DFT results

formula; space group; case; theory; distance from the Re atom to its nearest neighbour, Se (charge +3) [Å]; displacement of the Re atom from the lattice site (charge +3) [Å]; distance from the Re atom to its nearest neighbour, Se (charge +2) [Å]; displacement of the Re atom from the lattice site (charge +2) [Å]; distance from the Re atom to its nearest neighbour, Se (charge +1) [Å]; displacement of the Re atom from the lattice site (charge +1) [Å]
MgZnSe2; P-4m2; Re on Mg's site, an ordered alloy; r²SCAN+rVV10; 2.36; 0.01; 2.39; 0.01; 2.42; 0.01
wurtzite CdSe; P63mc; Re on Cd's site; DD-RSH-CAM; 2.35; 0.02; 2.37; 0.01; 2.49; 0.03